compound & space group & case & theory & remark & result \\
\hline
4H-silicon carbide & - & O-F pair (O$_{i}$–F$_{i}$), charge-state-specific ground-state geometry & DD-r2SCAN & not checked against measurements & charge-state -1 relaxation volume, Fermi level pinned to the valence band edge 16.4 Å^3; ΔV$_{rel}$ (q = -1, E$_{F}$ = E$_{C}$) 15.9 Å^3; change in formation energy per unit tensile biaxial strain in the (001) plane for charge state -1 with the Fermi level at the valence band maximum -175 meV/%; strain derivative of the defect formation energy for uniaxial stress along [100] (tensile strain positive), charge state -1, E$_{F}$ at the VBM, minimum over defect orientations -85 meV/%; formation energy change per unit tensile strain under [100] uniaxial stress, highest value over orientations, q = -1, E$_{F}$ at the valence band maximum -39 meV/% \\
dissociative ionization of gas-phase MoFCl$_{3}$ by electron impact to give MoFCl$_{2}$⁺ + Cl + 2e⁻ & - & - & CCSD(T)//ωB97X-D3(BJ) & not checked against measurements & thermodynamic threshold energy at 0 K 12.41 eV \\
polar orthorhombic (Pca21) Hf0.5Zr0.5O2 with La on 6.25% of the cation sites and compensating vacancies on 1.56% of the O sites & - & (001) film at +3% biaxial strain, one quasi-random Hf15Zr15La2O63 cell, lowest unconstrained path found for polarization reversal in 32 formula units & r2SCAN+rVV10 & not checked against measurements & polarisation switching barrier 40.7 meV per formula unit \\
amorphous Si$_{40}$C$_{44}$H$_{60}$ (SiC:H, [H] = 42 at.%) & - & reaction Si-C + NH3 → Si-NH2 + H-C of one molecule with one Si-C bond, scissile bond 1.92 Å, one site picked for a low-lying TS, Si reaction center bound to 1 H and 3 C, departing C bound to 4 Si at 82°, 110° and 130° from the scissile bond & PBE0-D3(BJ) on r2SCAN+rVV10 geometries & the glass is a bond-switching model; the molecule falls apart with no barrier & calculated Γ-point band gap of the product supercell 4.51 eV \\
alpha-quartz SiO2 & P3221 & B on Si's site next to Mg on Si's site, charge -2, spin 1/2, about C1 symmetry & r2SCAN on HSE06 geometries & - & combined contribution of all boron atoms to the net spin magnetisation -0.01 electrons; combined contribution of all magnesium atoms to the net spin magnetisation 0.00 electrons; combined contribution of all oxygen atoms to the net spin magnetisation 1.02 electrons; combined contribution of all silicon atoms to the net spin magnetisation 0.00 electrons \\
gas-phase reaction Sc(NiPr2)3 → ScH(NiPr2)2 + iPrN=CMe2 & - & - & PBE0-D3(BJ) & not checked against measurements & reaction enthalpy at 298 K 180.0 kJ/mol; molar reaction entropy Δ_rS_m at 298 K and 1 bar 227 J/(mol K) \\
gaseous tetraethyltin (SnEt4) & - & C atom (bonded to 3 H and C; one of 4 alike), free molecule & r2SCAN+rVV10 & - & d(C–H) 1.09 Å; C-C bond distance 1.53 Å \\
interstitial Co in amorphous SiO$_{2}$ & - & E$_{F}$ = (E$_{VBM}$ + E$_{CBM}$)/2 & r²SCAN & not checked against measurements; a learned potential made the glass & stable charge state q 1 e \\